DFT results

## Li<sub>3</sub>Pd<sub>3</sub>Be<sub>2</sub> (P-62m, hexagonal)
r2SCAN results
bulk modulus B<sub>0</sub>: 89 GPa

## Sc<sub>3</sub>Hf<sub>2</sub>Si<sub>4</sub> (P4<sub>1</sub>2<sub>1</sub>2, tetragonal)
r2SCAN results
bulk modulus B<sub>0</sub>: 119 GPa